First-principles data

r2SCAN gives a carbon dopant on a nitrogen site in ScZrN2 (space group #166) (1 in 14) a lattice constant a of 3.219 Å, a lattice constant c of 15.78 Å, a mean distance from the doped site to its 6 nearest neighbours of 2.270 Å and a change in volume per atom of 0.763 %. LDA gives an antimony dopant on a sulfur site (site 1 of 3) in beta-In2S3 (1 in 24) (remark: doubtful: it includes the strain energy of another functional's geometry) a substitution energy of 2.69 eV. r2SCAN+D3(BJ) gives an atomically thin sheet of Nb3S4 (space group #164) (1 layer) a cleavage energy of 0.51 J/m2. OFR2 predicts that a bismuth dopant on a zinc site in melilite-type Ca2ZnSi2O7 (1 in 4) has a net spin moment of the cell of 1 μB and a largest spin moment on one atom of 0.341 μB. MACE-MPA-0 (machine-learned potential) predicts that a selenium dopant on a silicon site in orthorhombic SiS2 (1 in 12) (remark: doubtful: it includes the strain energy of another functional's geometry) has a substitution energy of 3.53 eV. HSE12s predicts that Ca substituting for Hf (14-fold site) in Hf3AlN (space group Cmcm) (16.7% Ca) has a density of states within about 0.4 eV of the Fermi level of 0.417 states/eV per atom. HSE06 predicts that a neutral zinc antisite on the gallium site in ZnGaNO (space group #26) (32-atom cell) has a computed widest gap near the Fermi level of 1.946 eV, a computed gap between filled and empty levels of 0.262 eV, a net spin moment of the cell of 1 μB and a largest spin moment on one atom of 0.244 μB. HSE06 gives the (110) surface of Fe3Pd5 (space group P4/mmm) (9.6 Å film) (remark: doubtful: it includes the strain energy of another functional's geometry) a surface energy of 1.46 J/m2.